When Co₂Zn₂O₂TeSe (P3m1, #156) (1/1 superlattice) is calculated with LDA+U, the magnetic moment is 0.70 μB per atom.
When Cs₂Pb₂Br₃Cl₃ (R3̄m, #166) (2/2 superlattice) is calculated with PET-OMat-S (machine-learned potential), the E_form is -1.57 eV atom⁻¹.